DFT results

| formula | symmetry | system | method | remark | ¹⁷O A-tensor eigenvalue of smallest magnitude [MHz] | ¹⁷O principal hyperfine coupling constant (middle by magnitude) [MHz] | principal component of A(¹⁷O) with the largest absolute value [MHz] | core correction A1c to the ¹⁷O Fermi-contact hyperfine coupling [MHz] |
|---|---|---|---|---|---|---|---|---|
| baddeleyite-type HfO2 | - | oxygen–niobium defect pair (O_i–Nb_Hf), charge 0, spin 1/2, about C1 symmetry, nucleus: O with 2 O at 2.03 to 2.28 Å and 3 Hf at 2.11 to 2.35 Å, part of the defect and with the most spin | HSE06 | this charge is never the stable one | 38.1 | 38.8 | -250 | 84.0 |
| alpha-Al2O3 | R-3c, No. 167 | zinc–zinc defect pair (Zn_Al–Zn_Al), charge +1, spin 3/2, about C1 symmetry, nucleus: O with 2 Al at 1.87 to 1.95 Å and 2 Zn at 1.99 to 2.05 Å, with the most spin | HSE06 | the ground state is unsure | 15.4 | 18.7 | -52.8 | 20.8 |